Crystal, Symmetry, Functional, Lowest optical phonon at the zone centre (negative if imaginary) [cm⁻¹], Mean electronic relative permittivity, Long-wavelength refractive index (mean over directions)
Cs2Cu2SSe, #38, DFT (PBEsol), 26.30, 4.485, 2.118